First-principles data

## CdLi3Na3Cl8 (No. 166)
r2SCAN results
hole eff. mass (ab plane): 2.6 m₀
hole effective mass along c: 5.0 m₀

## SnAlFe6 (No. 123)
r2SCAN results
partial DOS of Fe 3d states at EF per eV and Fe atom: 0.49
partial DOS of Al 3p states at EF per eV and Al atom: 0.26
partial DOS of Sn 5s states at EF per eV and Sn atom: 0.053
partial DOS of Sn 5p states at EF per eV and Sn atom: 0.26

## ZrGeTeSe3 (No. 36)
r²SCAN+rVV10 results
zirconium electric field gradient (Vzz): -3.22 ×10²¹ V/m²
EFG asymmetry parameter η at the Zr site: 0.26
absolute value of eQV_zz/h at the zirconium nucleus: 13.7 MHz
highest pure quadrupole resonance frequency of zirconium: 4.06 MHz
germanium electric field gradient (Vzz): -12.7 ×10²¹ V/m²
EFG asymmetry parameter η at the Ge site: 0.19

## AuPd8Ge2 (No. 71)
r2SCAN results
germanium electric field gradient (Vzz): 3.39 ×10²¹ V/m²
EFG asymmetry parameter η at the Ge site: 0.81
absolute value of eQV_zz/h at the germanium nucleus: 16.0 MHz
highest pure quadrupole resonance frequency of germanium: 2.53 MHz

## AlMg14Si (No. 38)
r2SCAN results
ε″ (interband, 0.5 eV): 210
ε″ (interband, 0.75 eV): 131
ε″ (interband, 1 eV): 82
ε″ (interband, 1.25 eV): 46
ε″ (interband, 1.5 eV): 28
ε″ (interband, 2 eV): 14

## SnTlCsO3 (No. 15)
r2SCAN results
E_f: -1.42 eV/atom

## Te2Br (No. 62)
r²SCAN+rVV10 results
computed E_gap: 0.46 eV
expt.: Te2Br (phase not stated): optical gap = 0.6 eV (powder, diffuse reflectance)

## FeAlH3 (Cmcm)
r²SCAN+rVV10 results
E_f: -0.04 eV/atom

## GaSrLi (No. 139)
r2SCAN results
width of the hyperbolic region: 0.54 eV
average interband ε₂ between 800 and 2500 nm: 13

## Mn3NaCl8 (No. 12)
HSE06 results
maximum magnitude of the atomic-sphere moment μ(Mn): 4.47 Bohr magnetons

## Th2PON (P3m1)
r2SCAN results
n(Th 6d) per atom summed over filled states: 1.9
barycentre of the filled part of the Th 6d band referenced to the valence band edge Ev: -3.17 eV
n(Th 5f) per atom summed over filled states: 0.6
barycentre of the filled part of the Th 5f band referenced to the valence band edge Ev: -1.78 eV
n(P 3p) per atom summed over filled states: 3.8
barycentre of the filled part of the P 3p band referenced to the valence band edge Ev: -1.12 eV

## SrPdAg (Cmcm)
r2SCAN results
average volume per atom: 23.2 Å^3/atom